Simulation summary

a 6-atom Ir cluster on α-cristobalite SiO2(101) with 2.4 OSiMe3 and 2.4 OH per nm², lowest heaped or upright form; r2SCAN+rVV10 (remark: may include a change of the surface itself; an atom lies within the surface); minimum intra-cluster Ir-Ir bond length: 2.30 Å; shortest distance to a surface H atom: 1.76 Å; Q_Bader of the cluster: 0.03 e; total Hirshfeld spin moment of the cluster: 5.5 μB; energy to detach the cluster from the support with its shape held frozen (positive if bound): 2.36 eV